Simulation summary

Within GGA-PBEsol, CsRbLi4Br6 (C2/m) is found to have a hole mass (harmonic mean over directions) of 0.896 m_e. KMgHBr2 (Pmmm) was studied in LDA, where its hole mass (harmonic mean over directions) equals 1.367 m_e, its shear modulus (Hill average) equals 19.70 GPa, its Young's modulus (Hill average) equals 49.60 GPa, its Poisson's ratio (Hill average) equals 0.259 and its longitudinal speed of sound in a polycrystal equals 4.220 km/s. TiSiO4 (Cmmm) was studied in GGA-PBEsol, where its hole mass (harmonic mean over directions) equals 1.773 m_e, its shear modulus (Hill average) equals 149.7 GPa and its Young's modulus (Hill average) equals 375.9 GPa. Within LDA, SnGeO2 (Cmc21) is found to have a hole mass (harmonic mean over directions) of 0.980 m_e. Within GGA-PBE, Ba2PbWO6 (I4/m) (constrained to the Ba2CaWO6 lattice) is found to have a hole mass (harmonic mean over directions) of 0.358 m_e. Within rev-vdW-DF2, SnPbO2 (Cm) is found to have a hole mass (harmonic mean over directions) of 1.543 m_e. Within WC, Be2Zn3S3Se2 (R3m) is found to have a hole mass (harmonic mean over directions) of 0.461 m_e. ScYO3 (R3c) (-2.25% uniaxial strain along [0001], other dimensions held) was studied in mBJ, where its hole mass (harmonic mean over directions) equals 1.911 m_e. ZnSnO2 (P4mm) (under 1.5 GPa pressure) was studied in GLLB-SC (remark: doubtful), where its hole mass (harmonic mean over directions) equals 0.906 m_e. Within SCAN, Na3ScF6 (Fm-3m) (remark: doubtful) is found to have a hole mass (harmonic mean over directions) of 3.559 m_e. MgGeO2 (Cmc21) was studied in rev-vdW-DF2, where its hole mass (harmonic mean over directions) equals 0.968 m_e. GeHf2N4 (Pm) was studied in GGA-PBE (remark: doubtful), where its hole mass (harmonic mean over directions) equals 2.033 m_e. Within r2SCAN+rVV10, HfZrSnO6 (P3m1) is found to have a hole mass (harmonic mean over directions) of 0.979 m_e. wolframite-type MgWO4 (P2/c) (-0.8% biaxial strain in the (100) plane) was studied in AM05 (remark: doubtful), where its hole mass (harmonic mean over directions) equals 2.357 m_e. Within WC, Al5P4As (Imm2) (-2% uniaxial strain along [100]) is found to have a hole mass (harmonic mean over directions) of 0.420 m_e, an energy relative to the unstrained cell of 3.229 meV/atom and a uniaxial stress, positive in tension of -2.470 GPa. baddeleyite (ZrO2) was studied in rev-vdW-DF2 (remark: doubtful), where its hole mass (harmonic mean over directions) equals 2.748 m_e. Within GGA-PBE, alpha-BaSnP2O8 (+2.4% uniaxial deformation along [001]) (remark: doubtful) is found to have a hole mass (harmonic mean over directions) of 2.571 m_e. Ag2ZnHgAs2S6 (P1) was studied in LDA, where its hole mass (harmonic mean over directions) equals 0.599 m_e. Mg4SSeTe2 (R3m) was studied in GGA-PBE, where its hole mass (harmonic mean over directions) equals 0.497 m_e. Within GGA-PBEsol, scheelite HfGeO4 (under 5 GPa pressure) (remark: doubtful) is found to have a hole mass (harmonic mean over directions) of 3.852 m_e. Within LDA, sinoite (Si2N2O) (+2% uniaxial deformation along [100]) is found to have a hole mass (harmonic mean over directions) of 1.897 m_e. Within PBE+D3, SnGeSi2O8 (P3) is found to have a hole mass (harmonic mean over directions) of 2.338 m_e. Within GFN1-xTB (tight binding), an isolated sheet of ZrPtS2Se2 (remark: doubtful: this method may have relaxed the cell to another structure than the given one) is found to have a hole mass (harmonic mean over directions) of 1.413 m_e. Within LDA, GeSi2 (P-3m1) is found to have a hole mass (harmonic mean over directions) of 0.188 m_e. W4S5Te3 (Pm) was studied in LDA (remark: doubtful: the gap is so narrow that the bands may be inverted), where its hole mass (harmonic mean over directions) equals 1.356 m_e. Rb2MoO4 (Fd-3m) was studied in GGA-PBEsol, where its hole mass (harmonic mean over directions) equals 2.962 m_e, its shear modulus (Hill average) equals 18.71 GPa, its Young's modulus (Hill average) equals 48.35 GPa, its elastic constant C11 equals 76.22 GPa and its elastic constant C12 equals 20.09 GPa. An isolated sheet of Bi5SbTe9 (biaxially strained in plane by -1%) was studied in GGA-PBEsol (remark: doubtful), where its hole mass (harmonic mean over directions) equals 1.152 m_e. Within GGA-PBE, AlIn2GaO6 (P-6m2) (remark: doubtful) is found to have a hole mass (harmonic mean over directions) of 1.914 m_e. Within GGA-PBEsol, scotlandite (PbSO3) (+1.5% (010) biaxial strain) is found to have a hole mass (harmonic mean over directions) of 3.094 m_e, an energy relative to the unstrained cell of 1.796 meV/atom and a mean in-plane stress, positive in tension of 1.587 GPa. Within GGA-PBEsol, Na2Li3F5 (I4/mmm) (-1.5% (001) biaxial strain) (remark: doubtful) is found to have a hole mass (harmonic mean over directions) of 3.076 m_e. Within WC, PbHgS2 (P3m1) is found to have a hole mass (harmonic mean over directions) of 0.653 m_e, an elastic constant C11 of 67.02 GPa, an elastic constant C12 of 44.26 GPa, an elastic constant C13 of 40.00 GPa and an elastic constant C33 of 76.68 GPa. Within GGA-PBE, Ga3PAs2 (P3m1) (constrained to the Al3PAs2 lattice) is found to have a hole mass (harmonic mean over directions) of 0.093 m_e, a shear modulus (Hill average) of 44.16 GPa, a Young's modulus (Hill average) of 108.8 GPa, an elastic constant C11 of 133.7 GPa and an elastic constant C12 of 38.39 GPa.